## AlAsO₄ (Cmmm)
vdW-DF3-opt1 results
remark: without LO-TO splitting
highest Γ-point phonon frequency: 816 1/cm

## CaPb₄S₅ (100) (Immm), 8.3 Å thick film
LAK results
remark: doubtful: it includes the strain energy of another functional's geometry
surface energy γ: 0.4 J m⁻²

## CaMgF₄ (010) (C2/c), 10.8 Å thick film
MACE-MPA-0 (machine-learned potential) results
surface energy γ: 0.4 J m⁻²

## Sc3CoZn2 (P4/mmm), (110) surface, 9.0 Å film
HISS results
net magnetic moment μ: 0.1 Bohr magnetons per atom

## Ti₂InN (R3m), neutral In vacancy (V_In), 28-atom supercell, referenced to the pure elements
SOGGA results
remark: doubtful: it includes the strain energy of another functional's geometry
E_form: 2.2 eV

## Sc₃Sn (111) (Pm3̄m), 7.7 Å thick film
DFT (LDA) results
electronic DOS in a window of about ±0.2 eV centered on the Fermi energy: 1.766 states/eV per atom

## LaTa₆Sn₆ (P6/mmm), neutral Ta vacancy (V_Ta), 26-atom supercell, referenced to the pure elements
r²SCAN+SOC results
E_form: 2.2 eV

## beta-Ge₃N₄ (101̄0) (P6₃/m), 13.9 Å thick film
DFT-HSE06 results
calculated E_g^dir: 3.382 eV

## Y3Ni8Ag (Cm), neutral Ni vacancy (site 3 of 4), 36-atom cell, from the pure elements
DFT-PBEsol results
remark: doubtful: it relaxed to a cell whose proportions differ from the given one's by over 8%
E_form: 1.9 eV

## La₂ScPd₄Sb₃ (C222), Y atom occupying a La lattice site (Y_La), on 1 of 6 sublattice sites
DFT-PBEsol results
electronic DOS in a window of about ±0.4 eV centered on the Fermi energy: 0.514 states/eV per atom

## CoNiZnGe (F4̄3m)
BEEF-vdW results
electronic DOS in a window of about ±0.4 eV centered on the Fermi energy: 0.615 states/eV per atom
spin polarization around the Fermi energy: -19.03 %
maximum site-projected spin moment: 0.667 μ_B

## HfZr₅N₆ (P6̄m2), neutral Hf vacancy (V_Hf), supercell of 48 atoms
r²SCAN+SOC results
electronic DOS in a window of about ±0.4 eV centered on the Fermi energy: 0.255 states/eV per atom

## Y₄PdCu₂Zn (R3̄m)
DFT-PBEsol results
elastic constant C33: 134.2 GPa
elastic constant C44: 35.86 GPa
VRH Poisson's ratio: 0.301
longitudinal wave velocity of the polycrystalline aggregate: 4.445 km/s
polycrystalline transverse sound velocity: 2.372 km/s
Debye temperature from elastic constants: 287.4 K

## ZnGa₂Se₃Te (C2)
PET-OMat-S (machine-learned potential) results
cell volume per atom: 27 Å3/atom

## Ti₆MnIn₂ (P6̄2m), Zn atom occupying an In lattice site (Zn_In), on 1 of 6 sublattice sites
DFT (LDA) results
remark: doubtful: it includes the strain energy of another functional's geometry
substitution energy: 0.5 eV

## IrInO₄ (001) (P2/c), 5.3 Å thick film
DFT-HSE06 results
remark: doubtful: it includes the strain energy of another functional's geometry
surface energy γ: 1.1 J m⁻²

## ZrAuZn₂ (110) (Fm3̄m), 4.5 Å thick film
DFT-HSE06 results
work function Φ: 3.9 eV

## BaSiP₂O₈ (C2/m), Mo atom occupying a Si lattice site (Mo_Si), on 1 of 4 sublattice sites
MVS results
calculated max. energy gap near E_F: 1.874 eV
calculated energy gap between occupied and unoccupied states: 0.375 eV

## TlO₄Br (001) (Pnma), 7.6 Å thick film
DFT-HSE06 results
calculated E_g^dir: 5.035 eV

## Ga₂Se₃ (C2/m), neutral Se vacancy (V_Se) (site 3 of 3), 30-atom supercell, Ga-rich conditions
SOGGA11 results
remark: doubtful: it includes the strain energy of another functional's geometry
E_form: 0.1 eV

## BaGeOsO6 (P312), neutral Ge interstitial, 27-atom cell
DFT-PBEsol results
electronic DOS in a window of about ±0.4 eV centered on the Fermi energy: 0.495 states/eV per atom

## VSn₂, slab cut parallel to the (0001) plane, thickness ≈ 7 Å
WC results
electronic DOS in a window of about ±0.2 eV centered on the Fermi energy: 1.058 states/eV per atom
spin polarization around the Fermi energy: 27.47 %
maximum site-projected spin moment: 2.617 μ_B

## Pd6AlIn (Fm-3m)
r²SCAN+D3(BJ) results
enthalpy of formation: -0.5 eV/atom

## Ba5Mg4In4 (P-1), neutral Ba vacancy (4-fold site), 26-atom cell
vdW-DF-cx results
electronic DOS in a window of about ±0.4 eV centered on the Fermi energy: 0.780 states/eV per atom